At the r2SCAN + SOC level, Ag5(AsO4)F2 (Amm2) (remark: The undoped crystal's own electrons and holes change the coefficient by 10 μV/K or more up to 10²⁰ per cm³ at 300 K, up to 10²⁰ at 600 K and up to 10²¹ at 900 K, and the second set's often at heavier doping and lower temperature too. Those values, of which some even have their sign reversed, hang on the gap, and on giving electrons and holes the same relaxation time. r2SCAN usually makes a gap too narrow. HSE06 gives these bands a gap of 1.15 eV) shows a undoped Seebeck coefficient with scattering by density of states (300 K) of -139 μV/K, a undoped Seebeck coefficient with scattering by density of states (600 K) of -110 μV/K and a undoped Seebeck coefficient with scattering by density of states (900 K) of -101 μV/K.